Calculated properties

| compound | space group | system | theory | d<sub>min</sub>(C–F), q = +5 [Å] | Δr(C) from the lattice site, q = +5 [Å] |
|---|---|---|---|---|---|
| alpha-AlF3 | R-3c | C on F's site | hybrid DFT (HSE06) | 1.28 | 1.29 |